Simulation summary

- rutile GeO2 (space group P42/mnm), interstitial B, charge +3, no free-carrier scattering, 1e20 defects/cm³: r2SCAN + T-matrix and Boltzmann transport (remark: this method missed its lab check on dopants that give free carriers; the defect's scattering is probably a little low) mean phonon scattering rate at 1.5 THz due solely to defect-induced IFC changes 0.95 ns⁻¹, mean phonon scattering rate at 2 THz due solely to defect-induced IFC changes 3.1 ns⁻¹, mean phonon scattering rate at 3 THz due solely to defect-induced IFC changes 19 ns⁻¹, mean phonon scattering rate at 4 THz due solely to defect-induced IFC changes 93 ns⁻¹, mean phonon scattering rate at 6 THz due solely to defect-induced IFC changes 110 ns⁻¹, mean phonon scattering rate at 8 THz due solely to defect-induced IFC changes 130 ns⁻¹
- 4H-silicon carbide, W incorporated on the Si sublattice, quasicubic Si position in the 4H lattice, charge q = +1, 1 unpaired e⁻, free-carrier scattering omitted, defects at 1E20/cm3: r2SCAN + T-matrix and Boltzmann transport (remark: this method missed its lab check on dopants that give free carriers; the defect's scattering is probably a little low; leaves out scattering by the defect's spin or reorientation; rough, as its electronic state depends on the k-points) mean phonon scattering rate at 2 THz due solely to defect-induced IFC changes 0.33 ns⁻¹, mean phonon scattering rate at 3 THz due solely to defect-induced IFC changes 1.8 ns⁻¹, mean phonon scattering rate at 4 THz due solely to defect-induced IFC changes 6.5 ns⁻¹, mean phonon scattering rate at 6 THz due solely to defect-induced IFC changes 85 ns⁻¹, mean phonon scattering rate at 8 THz due solely to defect-induced IFC changes 120 ns⁻¹, mean phonon scattering rate at 12 THz due solely to defect-induced IFC changes 54 ns⁻¹
- c-indium oxide, Au incorporated on the In sublattice, In(S<sub>6</sub>) site, charge q = 0, n<sub>def</sub> = 1e20 cm⁻³: r2SCAN + T-matrix and Boltzmann transport (remark: this method missed its lab check) mean phonon scattering rate at 0.5 THz due solely to defect-induced IFC changes 0.029 ns⁻¹, mean phonon scattering rate at 1 THz due solely to defect-induced IFC changes 0.38 ns⁻¹, mean phonon scattering rate at 1.5 THz due solely to defect-induced IFC changes 1.7 ns⁻¹, mean phonon scattering rate at 2 THz due solely to defect-induced IFC changes 5.3 ns⁻¹, mean phonon scattering rate at 3 THz due solely to defect-induced IFC changes 27 ns⁻¹, mean phonon scattering rate at 4 THz due solely to defect-induced IFC changes 45 ns⁻¹
- gallium arsenide, Sn incorporated on the As sublattice, defect conc. 1E20/cm3, q = +1, 2 unpaired e⁻, excl. free-carrier scattering: PBEsol (partly with r2SCAN force constants) + T-matrix and Boltzmann transport (remark: the same calculation in r2SCAN missed its lab check on dopants that give free carriers; the defect's scattering is probably a little low; leaves out scattering by the defect's spin or reorientation; rough, as its electronic state depends on the k-points) mean phonon scattering rate at 0.5 THz due solely to defect-induced IFC changes 0.070 ns⁻¹, mean phonon scattering rate at 1 THz due solely to defect-induced IFC changes 1.5 ns⁻¹, mean phonon scattering rate at 1.5 THz due solely to defect-induced IFC changes 18 ns⁻¹, mean phonon scattering rate at 2 THz due solely to defect-induced IFC changes 67 ns⁻¹, mean phonon scattering rate at 3 THz due solely to defect-induced IFC changes 67 ns⁻¹, mean phonon scattering rate at 4 THz due solely to defect-induced IFC changes 7.8 ns⁻¹
- diamond-cubic Ge (space group Fd-3m), Nb on Ge's site, neutral, 1 unpaired electron, Nb relaxed off the site, like an interstitial beside a vacancy, 1e20 defects/cm³: HSE06 (partly with r2SCAN force constants) + T-matrix and Boltzmann transport (remark: the same calculation in r2SCAN missed its lab check; leaves out scattering by the defect's spin or reorientation; rough, as its electronic state depends on the k-points) mean phonon scattering rate at 0.5 THz due solely to defect-induced IFC changes 0.085 ns⁻¹, mean phonon scattering rate at 1 THz due solely to defect-induced IFC changes 1.6 ns⁻¹, mean phonon scattering rate at 1.5 THz due solely to defect-induced IFC changes 17 ns⁻¹, mean phonon scattering rate at 2 THz due solely to defect-induced IFC changes 88 ns⁻¹, mean phonon scattering rate at 3 THz due solely to defect-induced IFC changes 140 ns⁻¹, mean phonon scattering rate at 4 THz due solely to defect-induced IFC changes 150 ns⁻¹
- zinc-blende GeSi (space group F-43m), Er incorporated on the Ge sublattice, ordered model, q = +1, Er relaxed off-site, without phonon–carrier scattering, n<sub>def</sub> = 1×10²⁰ cm⁻³: r2SCAN + T-matrix and Boltzmann transport (remark: this method missed its lab check on dopants that give free carriers; the real, disordered material conducts heat much less well; sensitive to a small gap between the defect's levels) mean phonon scattering rate at 0.5 THz due solely to defect-induced IFC changes 0.073 ns⁻¹, mean phonon scattering rate at 1 THz due solely to defect-induced IFC changes 1.3 ns⁻¹, mean phonon scattering rate at 1.5 THz due solely to defect-induced IFC changes 11 ns⁻¹, mean phonon scattering rate at 2 THz due solely to defect-induced IFC changes 83 ns⁻¹, mean phonon scattering rate at 3 THz due solely to defect-induced IFC changes 140 ns⁻¹, mean phonon scattering rate at 4 THz due solely to defect-induced IFC changes 100 ns⁻¹
- rhombohedral indium gallium zinc oxide (space group R3m), Mg incorporated on the In sublattice, modeled as ordered, q = -1 defects at 1E20/cm³, no phonon scattering by electrons or holes: PBEsol (partly with r2SCAN force constants) + T-matrix and Boltzmann transport (remark: the same calculation in r2SCAN missed its lab check on dopants that give free carriers; the defect's scattering is probably a little low; the real, disordered material conducts heat much less well) mean phonon scattering rate at 3 THz due solely to defect-induced IFC changes 22 ns⁻¹
- indium nitride, Ta incorporated on the In sublattice, q = +2, defect density 1×10²⁰ cm⁻³, without phonon-carrier scattering: r2SCAN + T-matrix and Boltzmann transport (remark: this method missed its lab check on dopants that give free carriers; the defect's scattering is probably a little low) mean phonon scattering rate at 0.5 THz due solely to defect-induced IFC changes 0.0075 ns⁻¹, mean phonon scattering rate at 1 THz due solely to defect-induced IFC changes 0.14 ns⁻¹, mean phonon scattering rate at 1.5 THz due solely to defect-induced IFC changes 0.89 ns⁻¹, mean phonon scattering rate at 2 THz due solely to defect-induced IFC changes 3.5 ns⁻¹, mean phonon scattering rate at 3 THz due solely to defect-induced IFC changes 27 ns⁻¹, mean phonon scattering rate at 4 THz due solely to defect-induced IFC changes 48 ns⁻¹